Simulation summary

Task: estimate the r²SCAN result for ZnGaAlO₄ [Imma].
Answer: net magnetic moment μ 0.00 μ_B/atom

Task: estimate the r²SCAN result for NiRuP [F4̄3m].
Answer: net magnetic moment μ 0.00 μ_B/atom

Task: estimate the GGA-PBEsol result for Na₈Ag₃Cd [P422].
Answer: net magnetic moment μ 0.00 μ_B/atom

Task: estimate the r²SCAN result for Lu₈O₁₁ [Cc].
Answer: net magnetic moment μ 0.00 μ_B/atom